1. RuWO4 [Cmmm, orthorhombic], 1 + 1 superlattice: DFT-PBEsol transverse speed of sound in a polycrystal 3.563 km/s, elastic Debye temperature 538.2 K
2. In4SbAs2P [Cm, monoclinic], 1 + 1 superlattice: PET-OMat-S (machine-learned potential) transverse speed of sound in a polycrystal 2.121 km/s, elastic Debye temperature 225.2 K
3. Cs2AuCuTeSe [Cm], 1 + 1 superlattice: DFT-PBEsol transverse speed of sound in a polycrystal 1.017 km/s, elastic Debye temperature 99.84 K
4. Rb2Zn2AsP [P-6m2, hexagonal], 1 + 1 superlattice: optB88-vdW transverse speed of sound in a polycrystal 2.427 km/s, elastic Debye temperature 263.4 K